First-principles data

Within DFT-PBE, NbMo (space group Pm-3m) is found to have a density of states within about 0.2 eV of the Fermi level of 0.586 states/eV per atom, a mean Fermi velocity of 8.382 10⁵ m/s, a shear modulus (Hill average) of 80.83 GPa, a Young's modulus (Hill average) of 215.7 GPa, an elastic constant C11 of 378.9 GPa and an elastic constant C12 of 136.3 GPa.
Within DFT-r2SCAN, a sheet of VSnS4 is found to have a work function of 6.25 eV.
Within DFT-PBE, HZO (space group P$\bar{4}$m2, tetragonal) ((001) biaxial strain, ε = -1.6%) is found to have a lattice constant a of 3.548 Å, a lattice constant c of 5.294 Å, a density of 8.316 g/cm³, a mean distance to the nearest neighbour of 2.056 Å, a shortest distance from Hf to its first shell of neighbours of 2.050 Å and a longest distance from Hf to its first shell of neighbours of 2.050 Å.
Within DFT-PBEsol, La2BiAl3O9 (space group P-3m1) (remark: doubtful) is found to have a hole mass (harmonic mean over directions) of 1.311 m_e.